| Compound | Symmetry | Case | Method | Remark | Nearest-neighbour distance d_NN of Ga (neighbour: Se), charge 0 [angstrom] | off-center distance of the Ga dopant, charge state 0 [angstrom] |
|---|---|---|---|---|---|---|
| MgZnSe2 | P-4m2 | Ga on Mg's site, an ordered alloy | r2SCAN+rVV10 | this charge state isn't settled | 2.60 | 0.01 |